Calculated properties

Formula	System	Functional	Remark	NQCC C_Q for ¹⁷O [MHz]
low-density amorphous structure of InGaZnO$_4$ at 5.24 grams per cubic centimetre	O atom (bonded to 2 Ga and 1 Zn; 3.84 Å from the defect) at interstitial H (charge +1; as a hydroxyl; nearest metals Ga at 2.5 Å, Zn at 2.7 Å, In at 2.9 Å, Ga at 3.0 Å and In at 3.0 Å)	HSE06 on r2SCAN geometries	such values missed their lab check; a learned potential made the glass	6.02